First-principles data

We ran PET-OMat-S (machine-learned potential) on Fe6Cu3PdNi2 [P4/mmm] (-0.75% biaxial strain in the (001) plane) and found that its energy relative to the unstrained structure is 0.848 meV atom⁻¹ and its mean in-plane normal stress in the tension-positive convention is -1.513 GPa.

When NiCuAl₂ [Imm2, no. 44] is calculated with PBEsol, the unit-cell parameter a is 2.753 angstrom, the cell length b is 7.774 angstrom, the c-axis length is 4.745 angstrom, the density ρ is 5.763 g/cm^3 and the mean nearest-neighbour distance is 2.480 angstrom.